Computed values

Q: What does DFT-r2SCAN give for the (150) face of intermetallic SrNiIn₄ (#63) (spin-paired calculation)?
A: The surface energy σ is 0.8 J/m².

Q: What does DFT-HSE06 give for CdAl₄As₄Se (#160)?
A: The phonon thermal conductivity along a at 300 K from the BTE with HSE06 force constants is 21.46 W m⁻¹ K⁻¹, the bb component of the lattice thermal conductivity tensor at 300 K (BTE with HSE06 force constants) is 21.46 W m⁻¹ K⁻¹, the component of the lattice thermal conductivity tensor along c at 300 K (DFT-HSE06, BTE) is 5.89 W m⁻¹ K⁻¹, the phonon mean free path at 50% cumulative lattice thermal conductivity at 300 K (BTE, HSE06) is 78.9 nm, the HSE06-BTE average κ_lat at 300 K with no isotope scattering is 16.41 W m⁻¹ K⁻¹ and the 4-phonon scattering normalised by total scattering for heat-transporting modes at 300 K (phonon Boltzmann equation, HSE06 hybrid DFT) is 15.2 %.

Task: estimate the DFT-r2SCAN result for Ni3Si (Pm-3m).
Answer: ρ_calc 8.17 g cm⁻³, ΔE vs. competing phases -20 meV per atom, cohesive energy Ec 5.08 eV per atom and electronic density of states at the Fermi level N(EF) 0.51 per eV per atom
In experiments on it, the density is 7.91 g/cm³ (X-ray).

Q: What does Boltzmann equation in r2SCAN, with In's mass set to 31 give for orthorhombic indium orthovanadate (temperature: 300, mass of: In, mass: 31.0)?
A: The κl,avg (300 K, BTE, r2SCAN, mass of one element modified) is 14.69 W m⁻¹ K⁻¹, the lattice thermal conductivity along the most conductive direction at 300 K (BTE, r2SCAN, atomic mass of one element changed) is 17.91 W m⁻¹ K⁻¹, the smallest principal component of the lattice thermal conductivity tensor at 300 K from the Boltzmann transport equation with r²SCAN and a modified mass for one element is 12.21 W m⁻¹ K⁻¹, the κ_lat anisotropy ratio (max/min) at 300 K from the r2SCAN phonon BTE with mass substitution on a single element is 1.47, the κ_lat (avg., isotopically pure, 300 K, r2SCAN-BTE, mass of one element modified) is 14.71 W m⁻¹ K⁻¹ and the average phonon linewidth-to-frequency ratio at 300 K from the r2SCAN Boltzmann transport equation with the mass of one element modified is 1.31 %.

Q: What does phonons at Γ and the response to a field (r2SCAN) give for Ag2MgSiSe4 (I-4) (temperature: 600, bands: hse06, carriers: electrons, doping: 19)?
A: The relative permittivity εr (static, AMSET input) is 8.7 and the effective PO phonon energy ħω_PO is 24 meV.

Task: estimate the DFT-r2SCAN result for the (110) face of FeB-type manganese monoboride.
Answer: work function φ 4.5 eV

Task: estimate the Ziman's formula (on r2SCAN's electron-phonon coupling, with PBEsol's spin-orbit correction) result for hafnium silicon telluride (#129).
Answer: r2SCAN phonon-limited temperature coefficient of resistivity α at 300 K with any correction for spin-orbit coupling 0.396 % per K

Task: estimate the DFT-r2SCAN result for intermetallic Mg₇Pd₂Ga₂ (#12).
Answer: ρ_calc 4.29 g cm⁻³, ΔE vs. competing phases 5 meV per atom, cohesive energy Ec 2.73 eV per atom and electronic density of states at the Fermi level N(EF) 0.29 per eV per atom